Calculated properties

1. Co2PtNi [Pmmm]: EAM (force field) lowest optical phonon frequency at Γ (imaginary shown as negative) 99.28 1/cm
2. PdSe [P42/m], +1% uniaxial strain along [100]: PBEsol length of lattice vector c 6.901 Å, volumetric mass density 7.867 g cm⁻³, mean nearest-neighbour distance 2.435 Å, minimum first-shell coordination distance d_min of Pd 2.429 Å, distance from Pd to its farthest first-shell neighbor 2.460 Å, mean ε_trans -0.387 %; vs lab value: unstrained PdSe (P42/m): density 7.8 g/cm³; unstrained PdSe (tetragonal, P42/m): a = 6.72, c = 6.9 Å